Calculated properties

compound & symmetry & theory & volume [Å3/atom] \\
\hline
Ba2InTaO6 & Fm-3m & DFT (r2SCAN) & 14.3 \\
triclinic K2 O15 Si6 Sn1 & P-1, #2 & DFT (r2SCAN) & 13.6 \\
tetragonal Fe5 Ni1 Si2 & P-4m2, #115 & DFT (r2SCAN) & 11.1 \\
monoclinic Ba7 F34 Sc7 & C2/m, #12 & DFT (r2SCAN) & 16.1 \\
monoclinic I6 In2 K1 Tl3 & C2/m, #12 & r2SCAN+rVV10 & 41.8 \\
orthorhombic Ga1 V12 Zn3 & Pmmm, #47 & DFT (r2SCAN) & 13.7 \\
monoclinic Al1 Am1 O5 Ra2 & P21, #4 & DFT (r2SCAN) & 17.3 \\
monoclinic Ba2 Fe1 La1 O5 & P21/c, #14 & r2SCAN+U & 17.6 \\